Computed values

rev-vdW-DF2 run on SiO₂(101) (α-cristobalite, 4.9 single silanols/nm²), band of the C-H stretch of CH2 bonded to two C (mixed with the symmetric C-H stretch of CH2 bonded to two C; one mode per cell) at the reacting site after the step O-H* + Ir(MeCp)(chd) → O-Ir(chd)* + MeCpH (chd = 1,3-cyclohexadiene), cell area 1.6 nm² (remark: such values missed their lab check in r2SCAN+rVV10; the product may have lower forms) finished: harm. freq. = 2925 cm-1